Simulation summary

r²SCAN+rVV10 run on BaB₂O₃F₂ (No. 157) (remark: doubtful) finished: hole mass (harmonic mean over directions) = 1.845 m_e
r²SCAN run on ScBiSn₂Se₂S₃ (No. 8) finished: hole mass (harmonic mean over directions) = 0.321 m_e
GGA-PBEsol run on magnesium zirconium nitride MgZrN₂ (No. 141) finished: hole mass (harmonic mean over directions) = 0.420 m_e, shear modulus (Hill average) = 139.8 GPa, Young's modulus (Hill average) = 339.5 GPa, elastic constant C11 = 417.4 GPa, elastic constant C12 = 126.9 GPa
GGA-PBEsol run on AgC2N3 (Pnma) (remark: doubtful) finished: hole mass (harmonic mean over directions) = 1.199 m_e
GLLB-SC run on PbSb2O6 (P-31m), at 7.5 GPa finished: hole mass (harmonic mean over directions) = 0.768 m_e
r²SCAN+rVV10 run on C₄H₆Cl₁₀Si₄ (No. 2), at 2 GPa finished: hole mass (harmonic mean over directions) = 1.772 m_e
GGA-PBEsol run on tin titanium oxide Sn₂TiO₄ (No. 135), -1.5% uniaxial strain along [110] finished: hole mass (harmonic mean over directions) = 0.741 m_e, energy relative to the unstrained cell = 1.392 meV/atom, uniaxial stress, positive in tension = -1.718 GPa
GGA-PBEsol run on vacancy-ordered double perovskite cesium tellurium bromide, +1.5% uniaxial strain along [001], other dimensions held (remark: doubtful) finished: hole mass (harmonic mean over directions) = 1.494 m_e
MS-B86bl run on C₃F₅AuClN (No. 11) (remark: doubtful) finished: hole mass (harmonic mean over directions) = 3.454 m_e
PBEsol+D3 run on Cd4Zn4Se7Te (Pmm2), +1.5% shear strain between [001] and [100] finished: hole mass (harmonic mean over directions) = 0.194 m_e
r²SCAN+D3(BJ) run on arsenic monoselenide (No. 14) finished: hole mass (harmonic mean over directions) = 0.807 m_e
r²SCAN+D3(BJ) run on Ga3AlPAs3 (P3m1), -1% biaxial strain in the (10-10) plane finished: hole mass (harmonic mean over directions) = 0.225 m_e
r²SCAN run on SrTi3O7 (P21/m), -2% uniaxial strain along [100] finished: hole mass (harmonic mean over directions) = 2.240 m_e, energy relative to the unstrained cell = 2.851 meV/atom, uniaxial stress, positive in tension = -3.557 GPa
SCAN run on ScAlCl6, sheet, +0.75% biaxial strain in its plane (remark: doubtful) finished: hole mass (harmonic mean over directions) = 1.603 m_e
r²SCAN run on Al₄CdSb₄Se (No. 160), +1.2% uniaxial strain along [11-20] finished: hole mass (harmonic mean over directions) = 0.227 m_e, energy relative to the unstrained cell = 0.981 meV/atom, uniaxial stress, positive in tension = 0.906 GPa
r²SCAN run on Hf4ZrSe10, sheet, +1.5% biaxial strain in its plane finished: hole mass (harmonic mean over directions) = 0.207 m_e, energy relative to the unstrained cell = 5.006 meV/atom, mean in-plane stress, positive in tension = 1.256 N/m
r²SCAN run on indium gallium telluride InGaTe₃ (No. 169) finished: hole mass (harmonic mean over directions) = 0.695 m_e
GGA-PBEsol run on ordered As₂S₁.₅Te₁.₅, 2D sheet, +3% biaxial strain in its plane finished: hole mass (harmonic mean over directions) = 0.629 m_e, energy relative to the unstrained cell = 8.946 meV/atom, mean in-plane stress, positive in tension = 1.782 N/m
rVV10 run on Si₃H₁₂AlN (No. 160) finished: hole mass (harmonic mean over directions) = 2.205 m_e, elastic constant C11 = 16.77 GPa, elastic constant C12 = 8.22 GPa, elastic constant C13 = 5.71 GPa, elastic constant C33 = 25.69 GPa
DFT-LDA run on BSc₃N₄ (No. 44) finished: hole mass (harmonic mean over directions) = 0.630 m_e
r²SCAN run on beryllium magnesium telluride BeMg₃Te₄ (No. 115) finished: hole mass (harmonic mean over directions) = 0.456 m_e
SCAN run on copper aluminum ditelluride (No. 84) finished: hole mass (harmonic mean over directions) = 0.766 m_e
r²SCAN+D3(BJ) run on C₃₀H₁₂O₄ (No. 2), at 6 GPa finished: hole mass (harmonic mean over directions) = 1.017 m_e
vdW-DF2 run on ordered Mg₀.₅Hg₀.₅Te (No. 31), +1.5% uniaxial strain along [010], other dimensions held finished: hole mass (harmonic mean over directions) = 0.422 m_e